monoclinic HfO$_2$, (Si$_\text{Hf}$ + Si$_\text{Hf}$) complex, net magnetization 0 μB (q = 0), 1 μB (q = -1) | HISS (remark: one charge is never the lowest (negative U); the host also self-traps holes; such values missed their lab check) | vertical emission energy for radiative hole capture at charge state -1: 2.82 eV